First-principles data

At the r²SCAN level, Ba2Nb5O9 (barium niobium oxide) in P4/mmm shows a plasma frequency of 3.1 eV, a root-mean-square Fermi velocity of 0.58 ×10⁶ m/s, an Allen–Dynes logarithmically averaged phonon energy of 33 meV, a λ-weighted rms phonon frequency √⟨ω²⟩ of 42 meV, a λ⟨ω²⟩ of 360 meV² and an energy below which phonons contribute 50% of the EPC constant λ of 32 meV.
According to r²SCAN, the Ho-Rh-In compound HoRhIn5 in P4/mmm has a plasma frequency of 5.0 eV, a root-mean-square Fermi velocity of 0.83 ×10⁶ m/s, an Allen–Dynes logarithmically averaged phonon energy of 11 meV, a λ-weighted rms phonon frequency √⟨ω²⟩ of 13 meV, a λ⟨ω²⟩ of 49 meV² and an energy below which phonons contribute 50% of the EPC constant λ of 11 meV.
According to r²SCAN, AlTi3N4 (aluminum titanium nitride) in Pm-3m has a plasma frequency of 6.7 eV, a root-mean-square Fermi velocity of 0.66 ×10⁶ m/s, an Allen–Dynes logarithmically averaged phonon energy of 31 meV, a λ-weighted rms phonon frequency √⟨ω²⟩ of 39 meV, a λ⟨ω²⟩ of 1100 meV² and an energy below which phonons contribute 50% of the EPC constant λ of 27 meV.
At the r²SCAN level, Sr2Rh5B4 in Fmmm shows a plasma frequency of 3.3 eV, a root-mean-square Fermi velocity of 0.38 ×10⁶ m/s, an Allen–Dynes logarithmically averaged phonon energy of 29 meV, a λ-weighted rms phonon frequency √⟨ω²⟩ of 39 meV, a λ⟨ω²⟩ of 970 meV² and an energy below which phonons contribute 50% of the EPC constant λ of 27 meV.